DFT results

At the r2SCAN level, Pd solute at the Σ9 (111)/(-1-15)[1-10] asymmetric tilt GB in fcc Cu (substituting for Cu 1.0 Å from the boundary plane, one solute atom per 1.00 nm²) (remark: this method missed its lab check) shows a segregation energy from a substitutional site in bulk Cu (negative if bound) of -0.17 eV.